DFT results

| crystal | system | method | remark | result |
|---|---|---|---|---|
| Mn-on-Mo substitution at the tetragonal-MoSi$_{2}$(110)/α-quartz-SiO$_{2}$(0001) coincidence interface, O-terminated on the SiO$_{2}$ side | 1 solute per 1.59 nm², 9:7 surface unit cell match, twist angle 19°, SiO$_{2}$ strain 4.4% and 4% | RPBE | not checked against measurements; an idealized interface, with no sites tried inside the SiO2; the partner has distorted | impurity segregation energy at the most favourable site with respect to a substitutional lattice site in bulk MoSi$_{2}$ (negative = exothermic) -1.43 eV |
| copper substituting for silicon at the (211) twin boundary in C11b MoSi$_{2}$ | solute on the Si site 3.4 Å away from the interface plane, boundary area of 0.85 nm² per solute atom | r2SCAN | not checked against measurements | E$_{seg}$ relative to a substitutional site in bulk MoSi$_{2}$ (negative if bound) 0.04 eV |
| B substituting for Si at the coincidence interface of tetragonal MoSi$_{2}$(110) with Ti(0001) | interfacial solute density of one atom per 0.71 nm², 4:9 surface cells in coincidence at 0.1°, titanium layer strained by 2.8% and 2.5% | RPBE | not checked against measurements; an idealized interface, with no sites tried inside the Ti; a lower structure may exist; a lower, rearranged form isn't counted; the solute relaxes over 1 Å off that site | impurity segregation energy at the most favourable site with respect to a substitutional lattice site in bulk MoSi$_{2}$ (negative = exothermic) -0.95 eV |
| substitutional Cu on an Mo site at the coincidence interface between tetragonal MoSi$_{2}$(110) and N-terminated hexagonal wurtzite AlN(000-1) | substitutional at the most loosely packed Mo site, 0.71 nm² per solute, 4:9 supercell matching, rotation 0.1°, in-plane strain in AlN of -2.8% and -3.1% | r2SCAN | not checked against measurements; an idealized interface, with no sites tried inside the AlN | E$_{seg}$ relative to a substitutional site in bulk MoSi$_{2}$ (negative if bound) -1.86 eV |